Simulation summary

With G0W0@ωB97X-D3(BJ)//ωB97X-D3(BJ), we obtain for gaseous ZnCl2(NMe3) (name: dichloro(trimethylamine)zinc) (remark: not checked against measurements) an ionization energy of occupied level 8, counted from the highest, degenerate levels grouped of 14.5 eV, an ionization energy of occupied level 9, counted from the highest, degenerate levels grouped of 15.3 eV, an ionization energy of occupied level 10, counted from the highest, degenerate levels grouped of 17.0 eV, an ionization energy of occupied level 11, counted from the highest, degenerate levels grouped of 17.0 eV, an ionization energy of occupied level 12, counted from the highest, degenerate levels grouped of 17.3 eV and an ionization energy of occupied level 13, counted from the highest, degenerate levels grouped of 17.5 eV. Calculations on the reaction Al(iPr-amd)Cl* → Al(iPr-amd)* + Cl* on Al-terminated NiAl(100) (iPr-amd: N,N'-diisopropylacetamidinate) with RPBE//rev-vdW-DF2 (remark: this method puts whole depositions too far uphill) yield a reaction energy for separately adsorbed reactants and products of 0.16 eV. Calculations on the Na_Hf defect in Hf (P63/mmc) with r2SCAN meta-GGA (remark: not checked against measurements) yield a solution energy of Na relative to bulk Na of 1.96 eV. With ωB97M-V//ωB97X-D3(BJ), we obtain for gaseous ScCpH (name: (cyclopentadienyl)hydridoscandium) (remark: not checked against measurements; a ground state's spin is unsure; spin-contaminated) an adiabatic electron affinity of 0.25 eV. With r2SCAN on r2SCAN+rVV10 geometries, we obtain for the reaction Al-O + NH3 → Al-NH2 + H-O of one molecule with one Al-O bond in amorphous-phase Al2SiO5 (at one 1.72 Å bond selected for low transition-state and product energies, attacked Al coordinated by 4 O, leaving O by 2 Al, Al–O–Al angle 169°) (remark: the same calculation in r2SCAN+rVV10 missed its lab check on reaction energies; a learned potential made the glass; other bonds change too; the search is unsure in glasses with a metal; the attacked bond doesn't fully break) a product-state energy with the free molecule plus empty glass as the zero of energy (negative = more stable) of -0.94 eV. Calculations on Cr on Dy's site in Dy2O3 (Ia-3) (on the 8a site with 6 O neighbours at a mean 2.28 Å) with HSE06 hybrid DFT yield a nearest-neighbor Cr-O distance (charge state -1) of 2.16 Å and a Δr(Cr) from the lattice site, q = -1 of 0.01 Å. Calculations on HCN adsorbed on Al/Cu-terminated η2-CuAl(001) (axes b < c < a) with rev-vdW-DF2 (remark: this method missed its lab check) yield an energy of adsorption (negative = exothermic) of -1.39 eV and a formation energy E_f with respect to gaseous CH4, NH3 and H2 of 1.82 eV. Calculations on the (50-52)[1-210] symmetric tilt grain boundary in hcp Ru with r2SCAN meta-GGA (remark: this method missed its lab check) yield a grain-boundary energy, γ_GB of 1.684 J/m2. With rev-vdW-DF2, we obtain for the Al/Ru-terminated RuAl(110) surface covered by a layer of O atoms (O coverage of 5.3 atoms/nm²) (remark: this method missed its lab check on pure metals) an average binding energy per O with μ_O = E(H2O, g) − E(H2, g), negative if exothermic of -0.84 eV. With LAK ΔSCF on r2SCAN geometries, we obtain for an O atom (neighbours In at 2.08 Å (which has 4 O), In at 2.10 Å (6 O), In at 2.15 Å (5 O); 2.6 Å from the defect) at an O vacancy holding two H (charge 0; as two H on metals; the missing O was bonded to 2 In and 2 Ga; nearest metals Ga at 2.2 Å, In at 2.3 Å, In at 2.4 Å, Ga at 2.5 Å and In at 3.4 Å) in amorphous multicomponent oxide with In, Ga and Zn cations in a mole ratio of 2:3:1 (remark: not checked against measurements; a learned potential made the glass) an O 1s core-level shift (CLS) from the mean O binding energy in the pristine film of -1.13 eV. With ωB97X-D3(BJ), we obtain for the transition state of the gas-phase reaction Hf(CH3)2Cp2 + HOSiH2OSiH2OH → Hf(OSiH2OSiH2OH)(CH3)2Cp + CpH (singlet path, step 1 of 2; path: direct proton transfer from the second OH; second reactant: a molecular model of a pair of neighbouring silanols; surface modeled: silica) an imaginary frequency magnitude of 1278 cm-1, a Hf···O separation in the additional bonding contact between the reactants of 2.16 Å, a Hf-O Mayer bond order (extra bond between the reactants) of 0.55 and a Hirshfeld partial charge summed over the first reactant's atoms of -0.02 e. Calculations on O2 adsorbed on fluorinated MgO(111) with 13.1 bridging F per nm² (undissociated, 1.09 molecules/nm²) with r2SCAN+rVV10 yield a slab deformation energy of 0.00 eV, an adsorbate contribution to the deformation energy of 0.00 eV, an interaction energy between the distorted adsorbate and distorted surface of -0.11 eV, a nonlocal vdW term of the adsorption energy of -0.07 eV, a ΔE_ZPE on adsorption of 0.01 eV and a top harmonic vibrational wavenumber of the adsorbate of 1623 cm-1. With GGA-PBEsol, we obtain for a (111) BaTiO3/BaZrO3 perovskite SL (period of 2 + 2 cation planes, relaxed to zero stress, space group P1, axes a_pc ≤ b_pc ≤ c_pc) (remark: not checked against measurements; functionals disagree on whether it's polar) a site-averaged Ti polar displacement δ_a of 0.009 Å, an average b-axis polar displacement of titanium atoms of 0.053 Å and an average c-axis polar displacement of titanium atoms of 0.059 Å. Calculations on the surface reaction MoO2Cl* → MoOCl* + O* over Si-terminated Mo3Si(110) with a preadsorbed O density of 8.9 per nm² (slab area 1.35 × 10⁻¹⁴ cm² per cell) with rev-vdW-DF2 (remark: the layer has a lower arrangement that the search missed; the barrier may be far too high, as the path may not begin at the reactant's lowest pose; the surface itself rearranges; the layer rearranges into a higher form than its reference, and a lower one may exist) yield a d_TS(Mo-O), breaking bond of 2.57 Å, a ν_imag of the transition state (magnitude, slab frozen) of 191 cm-1, a net atomic Bader charges summed over the adsorbate in the transition state of -2.03 e and a ΔE_ZPE‡ for the forward reaction of -0.02 eV. Calculations on the Sc_Ti defect in cubic SrTiO3 (Pm-3m) with HSE06 hybrid DFT (remark: not checked against measurements) yield a highest stable charge state of 1 e and a lowest stable charge state of -1 e. With HSE06 (partly with r2SCAN force constants) + T-matrix and Boltzmann transport, we obtain for the Cr_Zn defect in wurtzite ZnO (P63mc) (q = +1, S = 3/2, n_def = 1×10²⁰ cm⁻³, without phonon–carrier scattering, orientational average) (remark: the same calculation in r2SCAN missed its lab check on dopants that give free carriers; the defect's scattering is probably a little low; leaves out scattering by the defect's spin or reorientation) a lattice thermal conductivity at 300 K with a boundary scattering length of 20 nm of 9.83 W m-1 K-1, a lattice thermal conductivity at 300 K with a boundary scattering length of 100 nm of 18.1 W m-1 K-1 and a lattice thermal conductivity at 300 K with a boundary scattering length of 1000 nm of 27.9 W m-1 K-1.